Simulation summary

Cs2ZrCl4Br2 (space group C2/m), (110) surface, 12.7 Å film by HSE06 → electron affinity χ 2.32 eV